Cu2Al2SeSTe2 (C2), +1.5% strain applied along the [010] axis / r2SCAN / lattice constant a: 12.62 Å / lattice constant b: 5.849 Å / lattice constant c: 5.729 Å / density: 4.811 g/cm³ / mean distance to the nearest neighbour: 2.394 Å / shortest distance from Te to its first shell of neighbours: 2.568 Å
Ti3Te5Se (P31m) / r2SCAN+rVV10 / energy of formation: -0.91 eV per atom